According to r2SCAN+U, Ni3Mg2O8 [R-3m] has an atomic volume of 10 Å³ per atom. At the DFT-PBEsol level, Mo5Ge3 [I4/mcm] shows an atomic volume of 15 Å³ per atom. According to DFT-r2SCAN, Ca3Ga3Al [Imm2] has an atomic volume of 25 Å³ per atom. At the r2SCAN+rVV10 level, PbSiTe2 [Pm] shows an atomic volume of 32 Å³ per atom.